| Formula | Space group | Case | Method | Remark | Result |
|---|---|---|---|---|---|
| α-SnO | P4/nmm | Sr on Sn's site, in the growth that favours it most, with chemical potentials relative to the elements of -4.01 eV for Sr and 0 eV for Sn | r²SCAN+rVV10 with HSE06 band edges | an unsure finite-size correction; not checked against measurements | formation energy in the 0 charge state with the Fermi level at the valence band maximum 0.88 eV; formation energy with the Fermi level at midgap 0.88 eV |
| BHCl₂* → BCl₂* + H* on Rh(211) | - | - | RPBE//rev-vdW-DF2 | - | activation energy (Ea) relative to the adsorbed reactant state 0.14 eV; transition-state energy relative to the gas-phase reactant -0.96 eV |
| V_O defect in amorphous Ga-Zn oxide, Ga/Zn = 1/2 | - | 156-atom sample no. 1 | HSE06 (relaxed in HSE06) | a learned potential made the glass; not checked against measurements | Em (long-range, from the deepest site), q = +2 1.53 eV |
| Pt | Fm-3m | B trapped at a vacancy, B next to 5 Pt | r2SCAN | run without spin, though r2SCAN would give the crystal moments | smallest ħω of the three localized B modes in a rigid host lattice 42 meV; B vibrational energy ħω (middle of three modes, frozen host lattice) 82 meV; highest vibrational mode energy ħω of B (host atoms fixed) 82 meV |